First-principles data

Ga4 Sr1 Zn6 in P6̄m2, hexagonal by DFT (r2SCAN) -> interband ε2 at 0.5 eV 123, interband ε2 at 0.75 eV 70, interband ε2 at 1 eV 80, interband ε2 at 1.25 eV 60, interband ε2 at 1.5 eV 70, interband ε2 at 2 eV 31
La6Si2AsI3 in C2/m by r2SCAN+rVV10 -> n(La 5d) per atom summed over filled states 2.2, centroid of the occupied La 5d PDOS (EF = 0) -2.36 eV, n(La 4f) per atom summed over filled states 0.1, centroid of the occupied La 4f PDOS (EF = 0) -1.97 eV, n(Si 3p) per atom summed over filled states 2.9, centroid of the occupied Si 3p PDOS (EF = 0) -1.59 eV
Cu2Au3 in I4/mmm by DFT (r2SCAN) -> ratio of absorption cross-section to particle volume for a small sphere suspended in water at wavelengths of 400 to 700 nm 29 μm²/μm³, ratio of absorption cross-section to particle volume for a small sphere suspended in water at wavelengths of 700 to 1350 nm 1.4 μm²/μm³
Ca2 Ga1 Mg3 Pt2 in Cm, monoclinic by DFT (r2SCAN) -> width of the hyperbolic frequency range 0.00 eV, average interband contribution to Im(ε) in the 800–2500 nm range 40
Na5 Pa1 S5 in C2/m, monoclinic by DFT (r2SCAN) -> average electron effective mass 23.00 m_e
Ba2 La1 Li1 Te4 in P2/m, monoclinic by r2SCAN+rVV10 shifted to the HSE06 gap -> calculated optical absorption onset relative to Eg 0.76 eV, direct absorption edge (α = 10 μm⁻¹) 2.55 eV, absorption coefficient at 589 nm from direct transitions 0.15 per μm, ideal solar cell efficiency for a 0.5 μm thick absorber with direct absorption only 11.8 %
Br2 Cl2 Rb2 Sn1 in I4/mmm, tetragonal by r2SCAN+rVV10 -> formation energy -1.65 eV/atom
Ce(HPO3)2 in P-3m1 by hybrid DFT (HSE06) -> calculated energy gap 3.24 eV